F-43m BP with [C_B] = 1.3×10²¹ cm⁻³ (3.12% of B sites), regularly spaced neutral dopants, constrained to the pristine r2SCAN cell, no SO coupling by LAK on r2SCAN geometries (remark: not checked against measurements) → unfolded spectral weight at the Fermi level 60 %, proportion of the band's wavefunction weight on C sites at E = E_F 7.7 %, Fermi-surface band character from the original atom on the dopant site, before substitution 1.2 %